Simulation summary

When InNi (C2/m) is calculated with r²SCAN, the mass per unit volume is 8.77 g/cc, the decomposition energy ΔEd (compound minus competing phases) is 63 meV per atom, the crystal binding energy relative to isolated atoms is 3.68 eV per atom and the electronic density of states at the Fermi level N(EF) is 0.42 per eV per atom.